r2SCAN run on O2 Si1 (P3_121, No. 152), brittle cleavage parallel to the (01-11) crystallographic plane, low-temperature (α) quartz form (remark: this method missed its lab check; the slab may have begun to change phase, so it may depend on the thickness; the clean faces are a reconstruction, which may need heat to form; may depend on the slab's thickness; the indices depend on the axes' setting, which may be turned 180° about c from the usual one; leaves out plastic flow and lattice trapping) finished: mode I critical stress intensity factor from the Griffith criterion, minimized over crack-front directions = 0.47 MPa m^0.5, ideally brittle (Griffith) mode I toughness, maximised over crack front orientation = 0.495 MPa m^0.5